With HSE06-D3(BJ)//r2SCAN+rVV10, we obtain for the reaction O-MoCl4* + N2H4 → O-MoCl3(NHNH2)* + HCl (co-reactant's ligand exchange; following O-H* + MoCl5 → O-MoCl4* + HCl; the grafted Mo is bonded to one O of the surface) on alpha-cristobalite SiO2 (101) surface, single silanol coverage 4.9 /nm² (1.63 nm² cell) (remark: r2SCAN+rVV10 missed its lab check on barriers; a lower path may exist) an E_a from the adsorbed state of 1.45 eV, an E_TS − E(separated reactants) of -0.22 eV and a reverse activation energy from the adsorbed products of 0.64 eV. With r2SCAN + T-matrix and Boltzmann transport, we obtain for the point defect N_{As} in cubic AsB (neutral, 1e20 defects/cm³) (remark: this method missed its lab check) an average mass-only phonon-defect scattering rate at 1.5 THz of 0.14 ns⁻¹, an average mass-only phonon-defect scattering rate at 2 THz of 0.42 ns⁻¹, an average mass-only phonon-defect scattering rate at 3 THz of 2.0 ns⁻¹, an average mass-only phonon-defect scattering rate at 4 THz of 6.7 ns⁻¹, an average mass-only phonon-defect scattering rate at 6 THz of 38 ns⁻¹ and an average mass-only phonon-defect scattering rate at 8 THz of 61 ns⁻¹. With harmonic transition-state theory on optB88-vdW//rev-vdW-DF2, we obtain for the reaction CH3C(O)CHC(CH2)O* → CH3C(O)CHCCH2* + O* on Si-terminated NiSi2(111) (remark: the same calculation in rev-vdW-DF2 missed its lab check on barriers; the surface itself rearranges) a log10 of the rate constant of the forward reaction in s⁻¹ at 200 °C of 6.7, a log10 of the rate constant of the forward reaction in s⁻¹ at 300 °C of 7.7, a log10 of the rate constant of the forward reaction in s⁻¹ at 400 °C of 8.4 and a base-10 logarithm of the per-site reverse rate constant in s⁻¹ at 300 °C and unit coverages of 7.9. Calculations on atomic O adsorbed on β-Si3N4(0001) with 6.0 Cl and 6.0 NH per nm² (coverage 0.67 per nm²) with r2SCAN+rVV10 (remark: at best metastable, as a reacted form is lower in r2SCAN+rVV10; a bond of the surface opens) yield a shortest adsorbate–surface O–Si distance of 1.64 Å and a shortest adsorbate–surface O–N distance of 1.43 Å. Calculations on atomic Mo adsorbed on Mo(110) precovered with 7.1 C per nm² (1.12 nm² cell) with rev-vdW-DF2 (remark: the surface itself rearranges; the layer rearranges into a lower form than its reference; the layer has a lower arrangement that the search missed; the search may have missed a lower arrangement of the layer; may include a further rebuilding of the surface) yield a shortest adsorbate-surface Mo-Mo bond length of 2.55 Å. Calculations on an O atom (bonded to 1 In and 2 Ga; 3.58 Å from the defect) at interstitial H (charge +1; as a hydroxyl; nearest metals Zn at 2.4 Å, Ga at 2.5 Å, Ga at 2.5 Å, In at 2.6 Å and In at 3.0 Å) in amorphous InGaZnO4 of low density (5.53 g/cm³) with r2SCAN (remark: not checked against measurements; a learned potential made the glass; without the cell's charged background, about 0.2 eV higher per unit of positive charge; with the core hole its sign may differ) yield an O 1s binding energy shift in the initial-state approximation, relative to the O mean in the pristine film of 0.84 eV and an initial-state chemical shift of the O 1s XPS binding energy from the same atom's defect-free value of 0.00 eV. With B2GP-PLYP-D3(BJ)//ωB97X-D3(BJ), we obtain for the gas-phase dissociative ionization e⁻ + MoCl2(NCMe) → MoCl(NCMe) + Cl⁺ + 2 e⁻ (NCMe: acetonitrile) (remark: not checked against measurements; a ground state's spin is unsure) a reaction threshold energy from thermochemistry at 0 K of 17.25 eV. With LAK + Boltzmann transport with a constant mean free path, we obtain for CoLaSi3 (I4mm, #107) (r2SCAN structure) (remark: the same calculation in r2SCAN missed its lab check) a single-band carrier concentration at 295 K from the absolute value of the mean R_H of 6.55 ×10²² cm⁻³ and a 295 K Hall mobility per nm of MFP of 0.529 cm² V⁻¹ s⁻¹.